Simulation summary

GaAlAsSb in P3m1, on the lattice of GaAlPSb; DFT-LDA; elastic constant C44: 28.40 GPa; Poisson's ratio (Hill average): 0.301; longitudinal speed of sound in a polycrystal: 4.973 km/s; transverse speed of sound in a polycrystal: 2.652 km/s; elastic Debye temperature: 306.3 K
CrCaCl6 in R-3; HSE06 hybrid DFT; elastic constant C44: 18.22 GPa; largest spin moment on one atom: 2.123 μB; Poisson's ratio (Hill average): 0.246; longitudinal speed of sound in a polycrystal: 3.723 km/s; transverse speed of sound in a polycrystal: 2.161 km/s; elastic Debye temperature: 244.3 K
RhPd2Cr in P4/mmm; PET-OMat-S (machine-learned potential); elastic constant C44: 118.7 GPa; Poisson's ratio (Hill average): 0.264; longitudinal speed of sound in a polycrystal: 5.115 km/s; transverse speed of sound in a polycrystal: 2.895 km/s; elastic Debye temperature: 394.5 K
CdSc2Ni in P4/mmm; MACE-MPA-0 (machine-learned potential); elastic constant C44: 46.30 GPa; Poisson's ratio (Hill average): 0.289; longitudinal speed of sound in a polycrystal: 4.710 km/s; transverse speed of sound in a polycrystal: 2.567 km/s; elastic Debye temperature: 319.2 K
ZnNiFe2N in P4/mmm; PET-OMat-S (machine-learned potential); elastic constant C44: 63.95 GPa; Poisson's ratio (Hill average): 0.293; longitudinal speed of sound in a polycrystal: 5.751 km/s; transverse speed of sound in a polycrystal: 3.112 km/s; elastic Debye temperature: 466.6 K
TiCu4Al3 in P4/mmm; PET-OMat-S (machine-learned potential) (remark: doubtful: it relaxed to a cell whose proportions differ from the given one's by over 8%); elastic constant C44: 79.92 GPa; Poisson's ratio (Hill average): 0.352; longitudinal speed of sound in a polycrystal: 5.486 km/s; transverse speed of sound in a polycrystal: 2.623 km/s; elastic Debye temperature: 367.7 K
AgCrHf2 in P4/mmm; MACE-MPA-0 (machine-learned potential); elastic constant C44: 43.58 GPa; Poisson's ratio (Hill average): 0.334; longitudinal speed of sound in a polycrystal: 3.629 km/s; transverse speed of sound in a polycrystal: 1.812 km/s; elastic Debye temperature: 229.9 K
TiS2 in P42/nmc; MACE-MPA-0+D3(BJ) (machine-learned potential); elastic constant C44: 7.24 GPa; Poisson's ratio (Hill average): 0.330
K2ReF6 in P-3m1; r2SCAN meta-GGA; elastic constant C44: 16.68 GPa; largest spin moment on one atom: 2.563 μB; Poisson's ratio (Hill average): 0.290; longitudinal speed of sound in a polycrystal: 3.544 km/s; transverse speed of sound in a polycrystal: 1.929 km/s; elastic Debye temperature: 260.6 K
SnMg7O8 in R-3m; MACE-MPA-0 (machine-learned potential); elastic constant C44: 30.06 GPa; Poisson's ratio (Hill average): 0.309; longitudinal speed of sound in a polycrystal: 7.352 km/s; transverse speed of sound in a polycrystal: 3.867 km/s; elastic Debye temperature: 589.1 K
NbHf4CN4 in R3m; MACE-MPA-0 (machine-learned potential); elastic constant C44: 162.6 GPa; Poisson's ratio (Hill average): 0.279; longitudinal speed of sound in a polycrystal: 6.122 km/s; transverse speed of sound in a polycrystal: 3.388 km/s; elastic Debye temperature: 495.6 K
CoNbSi in F-43m; DFT (PBEsol); elastic constant C44: 113.5 GPa; Poisson's ratio (Hill average): 0.270; longitudinal speed of sound in a polycrystal: 7.236 km/s; transverse speed of sound in a polycrystal: 4.063 km/s; elastic Debye temperature: 553.2 K
Sc2Ru4GaTl in P4/mmm; PET-MAD-S 1.6 (machine-learned potential); elastic constant C44: 62.60 GPa; Poisson's ratio (Hill average): 0.334; longitudinal speed of sound in a polycrystal: 4.976 km/s; transverse speed of sound in a polycrystal: 2.482 km/s; elastic Debye temperature: 330.5 K
GaRh6Mo in P4/mmm; SevenNet-0 (machine-learned potential); elastic constant C44: 81.72 GPa; Poisson's ratio (Hill average): 0.397; longitudinal speed of sound in a polycrystal: 5.293 km/s; transverse speed of sound in a polycrystal: 2.186 km/s; elastic Debye temperature: 301.9 K
NiCuCo4W2 in P4/nmm; MACE-MPA-0 (machine-learned potential); elastic constant C44: 151.6 GPa; Poisson's ratio (Hill average): 0.302; longitudinal speed of sound in a polycrystal: 5.691 km/s; transverse speed of sound in a polycrystal: 3.033 km/s; elastic Debye temperature: 442.4 K
Hf3In2N4 in P-3m1; PET-OMat-S (machine-learned potential); elastic constant C44: 31.22 GPa; Poisson's ratio (Hill average): 0.302; longitudinal speed of sound in a polycrystal: 4.456 km/s; transverse speed of sound in a polycrystal: 2.372 km/s; elastic Debye temperature: 328.6 K